First-principles data

formula; space group; system; experiment; theory; remark; surface energy [J m⁻²]
cadmium oxide(001) surface; Fm-3m; 21.2 Å thick film; CdO (Fm-3m): mean surface energy = 0.5 J/m² (rough surface enthalpy from heat of dissolution of powder, heat of solution calorimetry); PBE; doubtful: it includes the strain energy of another functional's geometry; 0.45
CoVSi(010) surface; Pnma; 3.5 Å thick film; -; PBE; -; 2.54
Al6NbTa(010) surface; C2/m; 9.6 Å thick film; -; SevenNet-0 (machine-learned potential); -; 1.53
MoWSi4(110) surface; C2/m; 8.9 Å thick film; -; PET-MAD-S 1.6 (machine-learned potential); -; 2.37
GaAlNP; R3m; (11-20) surface, 3.5 Å film; -; PBE; -; 0.38
NbTiSi4(110) surface; F222; 4.2 Å thick film; -; PBE; -; 1.91
zinc silicon nitride(11-20) surface; R3m; 9.3 Å thick film; -; PW91; doubtful: it includes the strain energy of another functional's geometry; 1.16
HfMgN2(110) surface; I-42d; 3.4 Å thick film; -; PBE; -; 1.62
body-centered cubic molybdenum(110) surface; -; 8.9 Å thick film; Mo (bcc, Im-3m): mean surface energy = 2.2 J/m²; PET-MAD-S 1.6 (machine-learned potential); -; 3.00
Al4CuTi(100) surface; P4/nmm; 4.0 Å thick film; -; PET-OMat-S (machine-learned potential); -; 1.01
AlCuCo(110) surface; F-43m; 3.9 Å thick film; -; optB86b-vdW; doubtful: it includes the strain energy of another functional's geometry; 1.45
corundum vanadium(III) oxide(0001) surface; -; 4.7 Å thick film; -; PET-OMat-S (machine-learned potential); -; 1.31
lautite (CuAsS); -; (100) face, 5.6 Å thick film; -; r2SCAN+SOC; doubtful: it includes the strain energy of another functional's geometry; 0.46
gamma-titanium aluminide(110) surface; P4/mmm; 4.0 Å thick film; -; EAM (force field); -; 1.27
WZ aluminum arsenide(10-10) surface; -; 17.4 Å thick film; -; PET-OMat-S (machine-learned potential); -; 0.63
Al4GaP4As(11-20) surface; R3m; 3.9 Å thick film; -; LDA; doubtful: it includes the strain energy of another functional's geometry; 0.82